originally adsorbate-free Si(111) in the (2×2) adatom/rest-atom reconstruction, with 15.6 H nm⁻² added by adsorption, in-plane supercell area: 1.53 nm2 | r²SCAN+rVV10 (remark: a rebuilt layer, which a real surface needn't reach; from a provisional projection) | initial mean ICOHP of intact Si–Si backbonds, surface Si later bonded to 1 added H: -5.17 eV | average back-bond ICOHP to Si after surface modification (unbroken bonds, surface Si with 1 added H): -5.58 eV
non-crystalline In–Ga–Zn oxide with [In]:[Ga]:[Zn] = 1:3:2, In atom (neighbours O at 2.05, 2.12, 2.13, 2.17 and 2.29 Å; nearest metal Ga at 3.06 Å; 5.7 Å from the defect) at an O vacancy (charge +1; the missing O was bonded to 2 Ga and 2 Zn; nearest metals Zn at 1.4 Å, Ga at 1.8 Å, Zn at 2.3 Å, Ga at 2.3 Å and Ga at 3.4 Å) | HSE06 on r²SCAN geometries (remark: not checked against measurements; a learned potential made the glass; this method's Ga and In couplings were 30 to 70% too small in two measured radicals; the isotropic part lacks core polarization; this form is never the stable one in HSE06) | ¹¹⁵In Fermi contact hyperfine coupling: 23.9 MHz | weakest principal hyperfine coupling to the indium-115 nucleus: 23.6 MHz | intermediate-magnitude principal value of the ¹¹⁵In hyperfine tensor: 23.8 MHz | ¹¹⁵In HFCC (largest-magnitude principal component): 24.3 MHz